First-principles data

crystal  space group  method  remark  enthalpy of formation [eV/atom]
Zr3N2  R-3c  r2SCAN  -  -1.62
Ti2MoCo6Ni3  R3m  PBEsol  -  -0.29
La3Ni2N6  I4/mmm  AM05  not the ground state; doubtful: it includes the strain energy of another functional's geometry  -0.48
TaIr3Al2  P4/mmm  PBEsol  -  -0.86
Zr3NbAl2N2  P3m1  PET-MAD-S 1.6 (machine-learned potential)  -  -1.10
W2FeB2  P4/mbm  SevenNet-0 (machine-learned potential)  -  -0.47
SeOF2  Pca21  revTPSS  doubtful: it includes the strain energy of another functional's geometry  -1.30
NiSi2P3  Cc  BEEF-vdW  -  -0.24
YNiAl4Ga2  R-3m  r2SCAN  -  -0.41
CsKGe2H6  Pm  HSE06  -  -0.14
C12H10AgN12  P-1  r2SCAN+D3(BJ)  -  0.08
Cu3SbTe4  P-43m  SOGGA  -  0.02